Formula  Space group  Theory  Remark  Result
ScSeBr  Pmmn  HSE  -  theoretical least direct gap 2.38 eV
scandium cobalt silicide Sc2Co3Si5  C2/c  r²SCAN  the magnetic order is undecided  largest atomic moment 0.49 μB; magnetisation 0.00 T; size of the spin polarisation at Fermi level 0.0 %; lead of parallel spins over the best other order -3 meV per magnetic atom